ZrBrCl (R3m, rhombohedral), two-dimensional structure, number of layers: 3
functional: LDA
remark: doubtful: the gap is so narrow that the bands may be inverted
m_h* (harmonic average over directions): 0.437 m₀

HfZr3S8 (R-3m, rhombohedral), two-dimensional structure, number of layers: 2
functional: r²SCAN+D3(BJ)
E_vac − E_CBM: 5.4 eV

V2Fe3Al, (101) film, about 11 Å thick ({310} on the underlying cubic axes)
functional: PBEsol
magnetic moment per atom: 0.1 μB/atom

δ-titanium mononitride, Pt-on-Ti substitution, substitution level 1/27
functional: r²SCAN+SOC
electronic DOS in a window of about ±0.4 eV centered on the Fermi energy: 0.451 states/eV per atom

Au5Cu3Sn8 (P-3m1), neutral Sn-on-Au antisite (site 2 of 3), 48-atom cell
functional: HSE06
electronic DOS in a window of about ±0.4 eV centered on the Fermi energy: 0.321 states/eV per atom

La10Ge3As3 (P-62m, hexagonal), Pb-on-Ge substitution, substitution level 1/6
functional: SOGGA
electronic DOS in a window of about ±0.4 eV centered on the Fermi energy: 1.014 states/eV per atom

TaNbCr4 (I-4m2, tetragonal)
functional: PBEsol
calculated bandgap energy: 0.0 eV

In3Sn (Pm-3m, cubic), (111) slab, 5.4-Å-thick slab
functional: HSE06
calculated bandgap energy: 0.0 eV
observed: bulk In3Sn (I4/mmm): band gap 0 eV (a metal, no gap)

CsHSe (P21/m), (100) surface, 9.5 Å film
functional: PBEsol
E_vac − E_CBM: 1.5 eV

LaY2In (I-4m2), neutral La vacancy, 36-atom cell, from the pure elements
functional: PET-MAD-S 1.6 (machine-learned potential)
formation energy E_f: 1.1 eV

TaCo6Ge6 (P6/mmm, hexagonal), (10-11) slab, 11.2-Å-thick slab
functional: HSE06
electronic DOS in a window of about ±0.2 eV centered on the Fermi energy: 0.321 states/eV per atom

PbSb2O6-type manganese(II) antimonate, (11-20) slab, 5.2-Å-thick slab
functional: PBEsol+DMFT
remark: doubtful: the cell's symmetry or starting geometry may have kept it from a lower structure
largest persistent d-electron local moment in the paramagnet: 3.001 μB
highest instantaneous on-site magnetic moment of the d electrons: 3.233 μB